Calculated properties

La2Ga3Ge2 in C2/m
functional: r²SCAN
unscreened plasma energy of free electrons: 3.58 eV
least unscreened plasma energy over polarisations: 2.92 eV
lowest plasmon: 13.70 eV
sunlight absorbed by an opaque piece: 46 %
daylight through a 10 nm film: 19 %
width of hyperbolic range: 0.00 eV

Sr3Pt3Zn8 in Immm
functional: r²SCAN
unscreened plasma energy of free electrons: 4.44 eV
least unscreened plasma energy over polarisations: 3.56 eV
lowest plasmon: 10.81 eV
plasmonic quality −ε1/ε2 at 633 nm: 0.51
sunlight absorbed by an opaque piece: 36 %
daylight through a 10 nm film: 34 %

hexagonal intermetallic YAu4Bi in P6/mmm, #191
functional: r²SCAN
unscreened plasma energy of free electrons: 6.16 eV
least unscreened plasma energy over polarisations: 5.35 eV
lowest plasmon: 11.21 eV
plasmonic quality −ε1/ε2 at 633 nm: 0.83
sunlight absorbed by an opaque piece: 28 %
daylight through a 10 nm film: 27 %

orthorhombic intermetallic Pd5PtZn6 in Immm, #71
functional: r²SCAN
unscreened plasma energy of free electrons: 6.61 eV
least unscreened plasma energy over polarisations: 5.43 eV
plasmonic quality −ε1/ε2 at 633 nm: 0.74
sunlight absorbed by an opaque piece: 30 %
daylight through a 10 nm film: 40 %
width of hyperbolic range: 0.00 eV

tetragonal intermetallic MgCoZn2 in I4/mmm, #139
functional: r²SCAN
unscreened plasma energy of free electrons: 4.92 eV
least unscreened plasma energy over polarisations: 3.76 eV
lowest plasmon: 13.89 eV
sunlight absorbed by an opaque piece: 41 %
daylight through a 10 nm film: 15 %
width of hyperbolic range: 0.00 eV

rhombohedral intermetallic SrCaAu4In2 in R-3m, #166
functional: r²SCAN
unscreened plasma energy of free electrons: 6.23 eV
least unscreened plasma energy over polarisations: 4.31 eV
lowest plasmon: 10.32 eV
plasmonic quality −ε1/ε2 at 633 nm: 1.6
sunlight absorbed by an opaque piece: 28 %
daylight through a 10 nm film: 49 %

Ca2Ir2Si2C in C2/m
functional: r²SCAN
unscreened plasma energy of free electrons: 2.96 eV
least unscreened plasma energy over polarisations: 2.01 eV
lowest plasmon: 16.98 eV
sunlight absorbed by an opaque piece: 53 %
daylight through a 10 nm film: 35 %
width of hyperbolic range: 0.00 eV

orthorhombic intermetallic Sc3Ru4Al in Pmmm, #47
functional: r²SCAN
unscreened plasma energy of free electrons: 5.28 eV
least unscreened plasma energy over polarisations: 4.45 eV
lowest plasmon: 14.32 eV
plasmonic quality −ε1/ε2 at 633 nm: 0.13
sunlight absorbed by an opaque piece: 39 %
daylight through a 10 nm film: 44 %

tetragonal intermetallic Mg2Rh2Zn in P4/mbm, #127
functional: r²SCAN
unscreened plasma energy of free electrons: 2.96 eV
least unscreened plasma energy over polarisations: 2.18 eV
lowest plasmon: 13.55 eV
plasmonic quality −ε1/ε2 at 633 nm: 0.11
sunlight absorbed by an opaque piece: 43 %
daylight through a 10 nm film: 31 %

PdSnAs in P21/c
functional: r²SCAN
unscreened plasma energy of free electrons: 2.71 eV
least unscreened plasma energy over polarisations: 2.24 eV
lowest plasmon: 11.56 eV
sunlight absorbed by an opaque piece: 44 %
daylight through a 10 nm film: 16 %
width of hyperbolic range: 0.00 eV

tetragonal intermetallic Li3La2AlSn4 in P-4m2, #115
functional: r²SCAN
unscreened plasma energy of free electrons: 2.43 eV
least unscreened plasma energy over polarisations: 1.03 eV
lowest plasmon: 12.84 eV
sunlight absorbed by an opaque piece: 48 %
daylight through a 10 nm film: 21 %
width of hyperbolic range: 0.25 eV

tetragonal intermetallic Ba2Mg3GaSn4 in P-4m2, #115
functional: r²SCAN
unscreened plasma energy of free electrons: 3.94 eV
least unscreened plasma energy over polarisations: 0.48 eV
lowest plasmon: 11.19 eV
sunlight absorbed by an opaque piece: 44 %
daylight through a 10 nm film: 21 %
width of hyperbolic range: 0.69 eV